Formula & Symmetry & Functional & Result \\
\hline
CuIBr3 & P-1 & r²SCAN+rVV10 & electron DOS effective mass 2.3 m₀; effective density of states in the conduction band at 300 K 8.5e+19 cm⁻³; energy offset of the next same-spin conduction band 0.27 eV; effective mass of holes 3.4 m₀; hole DOS effective mass 5.5 m₀; hole effective density of states (Nv) at 300 K 3.2e+20 cm⁻³ \\
Li2PbCdBr6 & R3 & r²SCAN+rVV10 & energy offset between the first and second valence bands 0.44 eV \\
protactinium nickel hydride (PaNi2H6) & P6/mmm & r2SCAN & reflection dip wavelength λ_dip 670 nm; reflectivity at the dip wavelength 36 % \\
palladium titanium oxide (PdTiO4) & Cmmm & r2SCAN & ε_2^inter(3 eV) 11; ε_2^inter(5 eV) 9.5 \\
Zr-Ti-Ir compound ZrTiIr2 & P4/mmm & r2SCAN & bare conduction-electron plasma energy E_p 5.01 eV; energy of the lowest plasmon mode 13.01 eV; α_s (opaque sample) 43 %; luminous transmittance T_lum for a 10 nm thin film 14 %; width of the photon-energy range with hyperbolic dispersion 0.00 eV; average interband dielectric loss factor ε″ over the 800–2500 nm band 22 \\
Sc-Ag-Al compound ScAgAl2 & P4/mmm & r2SCAN & colour parameter L* 78; a* (CIELAB colour) 0.00; b* -1; CIELAB chroma C* 1 \\
yttrium tungsten zinc carbide (Y4W2Zn3C3) & C2/c & r2SCAN & N_4d(E_F) of Y in states/(eV·Y atom) 0.58; N_5d(E_F) of W in states/(eV·W atom) 0.70; N_3d(E_F) of Zn in states/(eV·Zn atom) 0.011; N_2p(E_F) of C in states/(eV·C atom) 0.20 \\
CmMnSbO & P4/nmm & r2SCAN & 5s orbital population per Sb atom (occupied states) 1.6; barycentre of the filled part of the Sb 5s band referenced to the valence band edge E_v -9.57 eV; 5p orbital population per Sb atom (occupied states) 4.1; barycentre of the filled part of the Sb 5p band referenced to the valence band edge E_v -2.61 eV; 2p orbital population per O atom (occupied states) 4.8; barycentre of the filled part of the O 2p band referenced to the valence band edge E_v -4.63 eV \\
Mn-Rh-Al compound MnRh2Al3 & P4/mmm & r2SCAN & 11 component of the elastic stiffness tensor in Voigt notation 301 GPa; 12 component of the elastic stiffness tensor in Voigt notation 73.0 GPa; 13 component of the elastic stiffness tensor in Voigt notation 116 GPa; 33 component of the elastic stiffness tensor in Voigt notation 197 GPa; 44 component of the elastic stiffness tensor in Voigt notation 127 GPa; 66 component of the elastic stiffness tensor in Voigt notation 112 GPa \\
NiRh2Sn4 & R-3m & r2SCAN & bare conduction-electron plasma energy E_p 5.37 eV; minimum unscreened plasma energy over polarizations 3.40 eV; energy of the lowest plasmon mode 15.00 eV; α_s (opaque sample) 40 %; luminous transmittance T_lum for a 10 nm thin film 27 %; width of the photon-energy range with hyperbolic dispersion 0.00 eV \\
C6H12Cl2GeSe2 & Cmc2_1 & HSE06 & calculated energy band gap 3.29 eV \\
La21Mn8C12Bi7 & Fm-3m & r2SCAN & ε_2^inter(3 eV) 12; ε_2^inter(5 eV) 9.3 \\